{"compound": "KCrSe2", "space_group": "Fd-3m", "method": "HSE", "calculated min. direct gap [eV]": 1.66}
{"compound": "RbIn3Al4Se8", "space_group": "P1", "method": "HSE", "calculated min. direct gap [eV]": 2.06, "calculated E_g^SOC [eV]": 1.88}
{"compound": "LiMnP", "space_group": "Pbam", "method": "HSE", "calculated min. direct gap [eV]": 1.24}
{"compound": "kesterite Ag2ZnSiS4", "method": "r2SCANh", "calculated min. direct gap [eV]": 2.97, "density [g/cc]": 4.37, "formation energy with respect to competing phases [meV/atom]": -18, "experiment": "Ag2ZnSiS4 (monoclinic, Pc): band gap 3.28 eV (direct), density 4.366 g/cm³ (calculated from X-ray cell)"}
{"compound": "CaIrO4", "space_group": "P2/c", "method": "HSE", "calculated min. direct gap [eV]": 2.17, "density [g/cc]": 6.36, "formation energy with respect to competing phases [meV/atom]": 59}
{"compound": "ZrMo2O8", "space_group": "C2/m", "method": "HSE", "calculated min. direct gap [eV]": 4.43}
{"compound": "MnAlTaO6", "space_group": "P42nm", "method": "HSE", "calculated min. direct gap [eV]": 2.47, "density [g/cc]": 6.71, "formation energy with respect to competing phases [meV/atom]": 34}
{"compound": "CaAl2P2Te", "space_group": "R3m", "method": "HSE", "calculated min. direct gap [eV]": 1.39}